gaseous CHF2CHF, name: 1,2,2-trifluoroethyl radical
functional: ωB97M-V//ωB97X-D3(BJ)
F 2p AO contribution to the excess-electron MO (fragmented anion): 81 %
C 2p AO contribution to the excess-electron MO (fragmented anion): 11 %
C 2s AO contribution to the excess-electron MO (fragmented anion): 5 %
root-mean-square (RMS) radius of the attached electron's orbital in the fragmented anion: 1.4 Å

gaseous CHF2CF2CHF2, name: 1,1,2,2,3,3-hexafluoropropane
functional: ωB97M-V//ωB97X-D3(BJ)
remark: the ion is at best metastable
F 2p AO contribution to the excess-electron MO (fragmented anion): 55 %
C 2p AO contribution to the excess-electron MO (fragmented anion): 41 %
excess-electron MO character beyond the occupied free-atom AO shells in the dissociated anion: 4 %
root-mean-square (RMS) radius of the attached electron's orbital in the fragmented anion: 1.8 Å